gas-phase reaction HfEt4 → HfHEt3 + C2H4 by PBE0-D3(BJ) (remark: not checked against measurements; the saddle lies below the separated products) -> ΔH‡ (298 K), one step 118.5 kJ/mol, single-step entropy of activation, ΔS‡, at 298 K and 1 bar -43 J/(mol K)
gas-phase reaction Al(CH3CH(CH3)O)(CH3)2 + Si(NH2)4 → Al(NHSi(NH2)3)(CH3)2 + CH3CH(CH3)OH, second reactant: a molecular model of an amino group; surface modeled: silicon nitride by PBE0-D3(BJ)//ωB97X-D3(BJ) (remark: not checked against measurements; the saddle lies below the separated products) -> ΔH‡ (298 K, singlet path, vs. separated reactants) -42.8 kJ/mol
the gas-phase protolysis SiH2I2 + N2H4 → SiHI2NHNH2 + H2 by PBE0-D3(BJ)//ωB97X-D3(BJ) (remark: the same calculation in ωB97M-V missed its lab check on activation energies) -> ΔH‡ (298 K, singlet path, vs. separated reactants) 109.4 kJ/mol
gas-phase reaction In(dmap) + H2O → In(OH) + Hdmap, dmap: 1-dimethylamino-2-propoxo by r2SCAN-D4//PBE0-D3(BJ) (remark: not checked against measurements; the saddle lies below the separated products; the reactants first form a complex; the barrier from the reactants' complex may be much higher) -> single-step enthalpy of the transition state relative to separated reactants at 298 K -49.8 kJ/mol
gas-phase insertion Pt(MeCp)(CH3)3 + SiCl2 → Pt(SiCl2CH3)(MeCp)(CH3)2 by r2SCAN-D4//ωB97X-D3(BJ) (remark: the same calculation in ωB97M-V missed its lab check on activation energies) -> ΔH‡ (298 K, singlet path, vs. separated reactants) 64.6 kJ/mol
gas-phase reaction CH2CHOH → CH2CO + H2 by r2SCAN+rVV10//PBE0-D3(BJ) (remark: the same calculation in ωB97M-V missed its lab check on main-group barriers) -> enthalpy of activation at 298 K for a single step 324.7 kJ/mol
gas-phase reaction SiH2(NHtBu)2 + H2O → SiH(NHtBu)2(OH) + H2 by CCSD(T)//PBE0-D3(BJ) (remark: not checked against measurements; the barrier from the reactants' complex may be much higher) -> single-step enthalpy of the transition state relative to separated reactants at 298 K 126.4 kJ/mol
gas-phase reaction HfBr4 + H2S → HfBr3(SH) + HBr by r2SCAN-D4//PBE0-D3(BJ) (remark: not checked against measurements; the saddle lies below the separated products; the barrier from the reactants' complex may be much higher) -> single-step enthalpy of the transition state relative to separated reactants at 298 K 57.3 kJ/mol